Calculated properties

- Au3 Mg2 Pd1 Zn10 (#8): PET-MAD-S 1.6 (machine-learned potential) volume 15.9 Å^3/atom
- Rb4 S1 Se1 (#123), Cl replacing S, 12.5% Cl substitution: r²SCAN unit-cell parameter a 5.618 Å, cell parameter along the c axis 7.947 Å, doped-site bond distance d<sub>avg</sub>, averaged over the 8 nearest neighbours 3.549 Å, atomic volume change ΔΩ/Ω<sub>0</sub> 1.401 %
- Nb2VGe6 (C222): PET-OMat-S (machine-learned potential) Debye temperature (elastic) 443.0 K
- Mg2 Si1 (#129), (100) face, 8.3 Å thin film: sX-LDA calculated bandgap energy 0.00 eV [experimental value: bulk Mg2 Si1 (cubic, Fm-3m): band gap 0.77 eV]